Within r²SCAN, ZrRhSi [Pnma] (spin-orbit: if heavy) is found to have an Allen-Dynes logarithmic average frequency ωln (r2SCAN, any SOC correction included) of 18.8 meV, a clean-limit London penetration depth (r2SCAN, with any spin-orbit correction) of 81 nm, a r2SCAN superconducting coherence length in the clean limit, including any spin-orbit correction of 100 nm, a r2SCAN Fermi-surface spread of the superconducting gap Δk, including any spin-orbit correction of 39 % and a product λ⟨ω²⟩ of EPC constant and mean square phonon frequency of 302 meV². Within r2SCAN+rVV10, AgCd2InS4 [Cm] is found to have a largest longitudinal-mode acousto-optic figure of merit of 11.54 10⁻¹⁵ s³/kg, a maximum Brillouin figure of merit n⁷p²/(ρv) of 202 10⁻⁹ m² s/kg, a pressure dependence of the mean index of refraction d⟨n⟩/dP of -1.76 10⁻³ per GPa and a maximum stress-optic constant C of 47.19 per TPa. Fe4O3F5 [No. 63] was studied in r2SCAN+U, where its maximum on-site magnetic moment equals 3.93 μ_B, its Js equals 0.09 T and its energy of the lowest non-ferromagnetic order relative to the ferromagnetic state equals -156 meV per magnetic atom. Within r²SCAN, Ti3SnC2 MAX phase is found to have a spectral bandwidth of optical hyperbolicity of 0.00 eV, a chroma C* of 2, a L* of 74.7, an a* value of -1, a b* of 1 and a smallest eigenvalue of the plasma frequency tensor of 3.46 eV.